Within DFT-r2SCAN, ScAl2GaO6 (space group R3) (+3.38% shear strain between [1-100] and [0001]) is found to have a strain energy E_s of 3.556 meV per atom and a shear stress τ of 3.471 GPa.
Within DFT-r2SCAN, stannite Cu2HgGeS4 (space group I-42m) (+2.25% biaxial strain in the (001) plane) is found to have a strain energy E_s of 5.017 meV per atom and a mean in-plane stress σ_∥ (positive = tensile) of 1.774 GPa.